Simulation summary

Formula; Case; Method; Remark; Result
c-BN; vacancy-oxygen pair (V_B–O_N), charge state -2, C_3v symmetry; HSE06 at r2SCAN's lattice; -; interatomic distance d_O–B from the defect O, averaged over 3 adjacent B atoms 1.517 Å
amorphous InGaZnO4 of low density (5.24 g/cm³); O atom (bonded to 2 In and 1 Zn at 1.87 to 2.16 Å), defect-free, quenched sample 7; LAK on r2SCAN geometries; "such values missed their lab check; a learned potential made the glass"; NQCC C_Q for ¹⁷O 4.12 MHz
B-doped Cu(111) (one substitutional dopant, site 2.1 Å below the surface); -; rev-vdW-DF2; -; "vertical position of B above the clean surface's outermost atoms -2.47 Å; B displacement from the ideal lattice site 0.55 Å; B–Cu NN distance 2.17 Å; net Bader charge of B -0.23 e; maximum host-atom displacement Δr_max 0.54 Å"
ring cleavage of surface-bound cyclo[C(CH2CH3)(O)CHCHCHCH] to give the open-chain species CH3CH2C(O)CHCHCHCH* on Co(0001); -; rev-vdW-DF2; -; "length of the breaking C-C bond at the TS 2.06 Å; imaginary frequency of the transition state (magnitude, rigid slab) 188 cm⁻¹; q_Bader(ads) at the TS -1.09 e; ZPE correction to the forward barrier -0.05 eV"
alpha-quartz SiO2; zinc-for-silicon substitution (Zn_Si), charge -1, spin 1/2, about C2 symmetry, nucleus: O with 2 Si at 1.61 to 1.63 Å, 2.56 Å from the atom with the most spin, mean of 2 alike; r2SCAN on HSE06 geometries; -; "quadrupolar coupling constant χ of oxygen-17 -4.77 MHz; ∫(ρ↑ − ρ↓) dV over the atom's Voronoi cell 0.008 electrons"
gas-phase dipolar dissociation e⁻ + Fe(C4H6)(CO)2 → Fe(C4H6)(CO)⁻ + CO⁺ + e⁻; ligand: butadiene; r2SCAN-D4//ωB97X-D3(BJ); "not checked against measurements; a ground state's spin is unsure"; thermochemical threshold at 0 K 14.42 eV
aqueous cleavage of the Si-H bond of Si(NH2)3-H (a cluster model of hydrogen-rich nitride or polysilazane) by water; 3 additional explicit water molecules, pure water, associative mechanism; PBE0-D3(BJ)/SMD//B3LYP-D4; this method missed its lab check; "free energy of the pre-reaction complex with respect to the isolated reactants at 25 °C 5.5 kJ mol⁻¹; ΔG at 25 °C from the separated reactants to the first transition state (Si–O bond formation with hydrogen transfer) 66.6 kJ mol⁻¹; Gibbs free energy of the first intermediate (adduct) relative to the separated reactants at 25 °C -16.3 kJ mol⁻¹; G(TS2) − G(separated reactants) at 25 °C (TS2: Si–O formation + 2 H transfers) 57.4 kJ mol⁻¹; ΔG of the second intermediate vs. separated reactants (adduct, 25 °C) -19.3 kJ mol⁻¹; ΔG(separated reactants → Si-H cleavage TS3) at 25 °C 46.9 kJ mol⁻¹"
freestanding (010)-oriented HfO2 thin film 6 cation layers thick, cut from the ferroelectric orthorhombic Pca2_1 phase; polar axis: c, adsorbed H2O: 3 per face, cell area: 26 Å²; r2SCAN+rVV10; "the same calculation in HSE06 missed its lab check; some molecules are loosely bound and turn easily; sensitive to the arrangement of H; the k-mesh can miss a band edge"; "ionisation energy from the bulk band edge (face with the higher vacuum level) 6.46 eV; ionisation energy I from bulk Ev at the face with lower E_vac 6.42 eV"
oxidative addition MoBr4(g) + NH3(g) → MoH(NH2)Br4(g); -; PBE0-D3(BJ)//ωB97X-D3(BJ); the same calculation in ωB97M-V missed its lab check on transition metals' reaction enthalpies; ΔH_rxn at 298 K 96.1 kJ mol⁻¹
hcp Ru (11-24)[1-100] symmetric tilt grain boundary containing C; lowest-energy interstitial site, one solute atom per 0.65 nm²; r2SCAN; this method missed its lab check; solute segregation energy, referenced to an interstitial site in bulk Ru (negative values favour segregation) -1.43 eV
HBr adsorbed on Si(111), with one H on each top Si atom; coverage 0.87 per nm², intact; r2SCAN+rVV10; -; "shortest nonbonded H···H distance between adsorbate and surface 1.88 Å; largest change in d(Br–H) from the free to the adsorbed molecule 0.008 Å"
surface reaction Rh(PF3)3_ads → Rh(PF3)2_ads + PF3_ads over Rh(111); -; rev-vdW-DF2; "this method missed its lab check; a bond is so stretched that an adsorbate may be little more than its pieces; the path may not begin at the reactant's pose; no saddle, as the path falls straight to the products; the top lies below the separated reactants or products"; maximum energy along the proposed reaction path, relative to the adsorbed reactant -0.01 eV
hydrogen-passivated germanium (110) surface outside the reaction site; reaction GeH3CH3(g) → GeH2CH3* + H* (dissociative adsorption) at two bonded surface atoms (bare Ge and bare Ge), 1.36 nm² surface cell; r2SCAN+rVV10; this method missed its lab check on barriers; "energy barrier measured from the adsorbed state 0.75 eV; ΔETS with reactants at infinite separation as reference 0.28 eV; Ea,rev 2.02 eV; overall activation energy, largest rise from any state to a later one 0.75 eV"
Zn_Al at the Σ5 (310)[001] STGB of CsCl-type RuAl; substitutional at an Al site 0.9 Å from the GB plane, one solute per 0.84 nm²; r2SCAN; not checked against measurements; energy of the segregated solute minus that of the solute on a substitutional site in bulk RuAl -0.46 eV
β-Si3N4; hydrogen-vacancy pair (H_i–V_N), charge -2, on the N site with 3 Si at 1.73 to 1.74 Å, atom: N with 3 Si at 1.69 to 1.95 Å, 2.5 Å from the defect; r2SCAN; -; "ground-state Bader charge of N -2.27 e; Δq_Bader(N) relative to the pristine bulk 0.04 e"
AlN(10-10), with one F on each top Al and one H on each top N, after replacing 6.5 N per nm² by 3 F each; 0.93 nm² surface cell; r2SCAN+rVV10; a rebuilt layer, which a real surface needn't reach; "valence band edge of the top half of the slab, referenced to the vacuum level -6.91 eV; conduction band minimum of the slab's upper half relative to vacuum -2.83 eV"
Al(N(CH3)2)(CH3)2/Al3Ti(110) (Al-terminated); -; r2SCAN+rVV10//rev-vdW-DF2; "the same calculation in rev-vdW-DF2 missed its lab check on binding energies; some starts fell apart, so it may be short-lived"; "ΔG_ads (harmonic approximation, 200 °C, 10 Pa) -0.36 eV; ΔG_ads (harmonic approximation, 300 °C, 10 Pa) -0.05 eV; ΔG_ads (harmonic approximation, 400 °C, 10 Pa) 0.26 eV"